With DFT (r2SCAN), we obtain for stannite-type copper cadmium tin selenide (under uniaxial strain of +2% in the [110] direction) a mean transverse normal strain of -0.667 %. With DFT (r2SCAN), we obtain for rhombohedral Mg3GaAlO6 (space group R3m) (under uniaxial strain of +0.5% in the [0001] direction) a mean transverse normal strain of -0.119 %. With DFT (PBE), we obtain for hexagonal W2Mo3N5 (space group P-6m2) (under uniaxial strain of +2.4% in the [0001] direction) a mean transverse normal strain of -0.619 %. With DFT (PBE), we obtain for Hf2Zr3O10 (space group R-3m) (-3% uniaxial strain along [0001]) a mean transverse normal strain of 1.183 %. With PBE+D3(BJ), we obtain for hexagonal WMoSe4 (space group P-6m2) (under uniaxial strain of -0.75% in the [0001] direction) a mean transverse normal strain of 0.047 %. Calculations on orthorhombic PdNi2 (space group Immm) (under uniaxial strain of +1.5% in the [001] direction) with DFT (PBE) (remark: doubtful) yield a mean transverse normal strain of -0.568 %. Calculations on HfWO4 (space group P4/mmm) (+1.5% uniaxial strain along [001]) with DFT (PBEsol) yield a mean transverse normal strain of -0.290 %. Calculations on α-cristobalite silicon(IV) oxide (space group P41212) (under uniaxial strain of -1% in the [110] direction) with DFT (PBE) yield a mean transverse normal strain of -0.006 %. Calculations on rhombohedral ZrNbCN (space group R3m) (under uniaxial strain of +1% in the [11-20] direction) with DFT (PBEsol) yield a mean transverse normal strain of -0.256 %. With DFT (r2SCAN), we obtain for hexagonal ZrNi6Si6 (space group P6/mmm) (under uniaxial strain of -0.75% in the [0001] direction) a mean transverse normal strain of 0.198 %. Calculations on Ga4PbSi (space group R3m) (+2% uniaxial strain along [0001]) with DFT (PBEsol) yield a mean transverse normal strain of -0.698 %. Calculations on hcp Co (space group P63/mmc) (+1% uniaxial strain along [0001]) with DFT (PBEsol) yield a mean transverse normal strain of -0.206 %. Calculations on proustite (silver orthothioarsenite) (under uniaxial strain of -3% in the [0001] direction) with DFT (PBEsol) yield a mean transverse normal strain of 1.011 %. Calculations on hexagonal lithium niobite (space group P63/mmc) (under uniaxial strain of -2.4% in the [0001] direction) with DFT (PBEsol) yield a mean transverse normal strain of 0.209 %. With DFT (r2SCAN), we obtain for Sc5Al3N8 (space group R-3m) (-3% uniaxial strain along [1-100]) a mean transverse normal strain of 0.680 %. With DFT (PBEsol), we obtain for NiCuAl2 (space group Imm2) (-0.5% uniaxial strain along [001]) (remark: doubtful) a mean transverse normal strain of 0.143 %.